## (110)-oriented half-Heusler LuPtBi surface [F-43m], t_film = 11.5 Å
PBE results
density of states within about 0.2 eV of the Fermi level: 0.184 states/eV per atom

## (100)-oriented ThOs2Si2 surface [I4/mmm], t_film = 6.3 Å
r2SCAN results
density of states within about 0.2 eV of the Fermi level: 0.808 states/eV per atom

## (010)-oriented VPtNi surface [Imm2], t_film = 9.1 Å
PW91 results
density of states within about 0.2 eV of the Fermi level: 1.315 states/eV per atom

## (11-20)-oriented ThPb surface [R-3m], t_film = 3.5 Å
PBEsol results
density of states within about 0.2 eV of the Fermi level: 0.880 states/eV per atom

## Ta2NbN3 [P-62m], (10-10) surface, 4.5 Å film
PBEsol results
density of states within about 0.2 eV of the Fermi level: 0.970 states/eV per atom

## PdAl, (001) film, about 7 Å thick, with Hf for the outermost Al
PBEsol results
density of states within about 0.2 eV of the Fermi level: 0.468 states/eV per atom

## (110)-oriented CsCl-type iron monoaluminide surface, t_film = 6.1 Å
PBE results
density of states within about 0.2 eV of the Fermi level: 1.257 states/eV per atom
spin polarisation near the Fermi level: -69.98 %
largest spin moment on one atom: 1.937 μB

## (110)-oriented bcc elemental tantalum surface, t_film = 4.7 Å
PBE results
density of states within about 0.2 eV of the Fermi level: 1.605 states/eV per atom

## (101)-oriented PdPb2 surface [I4/mcm], t_film = 11.1 Å
r2SCAN results
density of states within about 0.2 eV of the Fermi level: 0.446 states/eV per atom

## Ag2SnTe3 [Imm2]
PBEsol results
density of states within about 0.2 eV of the Fermi level: 0.154 states/eV per atom

## (100)-oriented Ru5Rh2 surface [C2/m], t_film = 4.4 Å
r2SCAN+SOC results
density of states within about 0.2 eV of the Fermi level: 1.482 states/eV per atom

## (100)-oriented C54 titanium digermanide surface, t_film = 11.2 Å
PBEsol results
density of states within about 0.2 eV of the Fermi level: 0.641 states/eV per atom